## HfNbP2 (R3m)
HSE06 results
formation energy per atom: -1.15 eV per atom